First-principles data

crystal & space group & case & functional & result \\
\hline
Ti2RuNi2Al5 & P4/mmm & (101) surface, 5.7 Å film & r²SCAN+rVV10 & density of states within about 0.2 eV of the Fermi level 0.661 states/eV per atom \\
Nb5Si3 & P63/mcm & Na substituting for Nb (8-fold site), 1 in 20 & GGA-PBEsol & substitution energy 3.2 eV \\